First-principles data

Formula	Case	Theory	Remark	Result
amorphous W₅₀Si₂₀N₃₀ with one W atom replaced by Bi	mean value over the sites sampled	DFT-r2SCAN	not checked against measurements; a learned potential made the glass; some hops differ from the host atom's; only 1 site gave a value; sites were chosen for an easy hop of the host's atom	dopant–vacancy pair binding energy, adjacent W vacancy, positive if attractive 2.08 eV
amorphous W₃₆Si₁₄N₅₀ with one W atom replaced by La	mean value over the sites sampled	DFT-r2SCAN	not checked against measurements; a learned potential made the glass; only 1 site gave a value; sites were chosen for an easy hop of the host's atom	dopant–vacancy pair binding energy, adjacent W vacancy, positive if attractive 1.49 eV; jump barrier into an adjacent tungsten vacancy 0.63 eV
amorphous Ni₅₅W₄₅ with one W atom replaced by Hf	mean value over the sites sampled	DFT-r2SCAN	not checked against measurements; a learned potential made the glass; only 1 site gave a value; sites were chosen for an easy hop of the host's atom	dopant–vacancy pair binding energy, adjacent W vacancy, positive if attractive 0.40 eV; jump barrier into an adjacent tungsten vacancy 0.38 eV
amorphous W₃₉Si₂₃N₃₈ with one W atom replaced by Re	mean value over the sites sampled	PBEsol on r²SCAN geometries	not checked against measurements; a learned potential made the glass; sites were chosen for an easy hop of the host's atom	dopant–vacancy pair binding energy, adjacent W vacancy, positive if attractive 0.12 eV; jump barrier into an adjacent tungsten vacancy 1.28 eV; Q − Q_self for the vacancy hop, with W as the self-diffusing atom (barrier difference less binding) -0.27 eV